dimer-reconstructed Si(100)-(2×1) surface with each dimer atom capped by one Cl, etch step (*Si)SiCl3 + Cl(g) → *Si• + SiCl4(g) (Cl• breaking the last Si-Si back bond; once the site has reacted with 2 Cl2; Ge in place of one of the site's Si neighbours), 1.18 nm² cell by HSE06-D3(BJ)//r2SCAN+rVV10 with a CCSD(T) cluster correction (remark: this method missed its lab check on barriers; a lower path may exist; includes the strain of a crowded layer; semilocal DFT tends to lower or remove radicals' barriers) → activation barrier (from the adsorbed state) 0.73 eV
densified amorphous SiO₂ network, reaction Si-O + H2O → Si-OH + H-O of one molecule with one Si-O bond, mean over 3 typical bonds by r2SCAN+rVV10 (remark: barely checked against measurements; the glass is a bond-switching model; probably about 0.2 eV too low, to judge by coupled cluster on molecules; at some sites the attacked bond doesn't fully break; includes the molecule's move from another atom, where it may react more easily) → activation barrier (from the molecule's lowest state beside the bond) 1.67 eV